## gaseous ClF3⁺, doublet, cation of: chlorine trifluoride
ωB97X-D3(BJ) results
shortest distance from the central chlorine atom to a ligand fluorine atom: 1.541 Å
longest Cl–F distance from the central atom to a ligand: 1.600 Å
smallest F–Cl–F valence angle: 91 degrees
maximum F-Cl-F angle: 154 degrees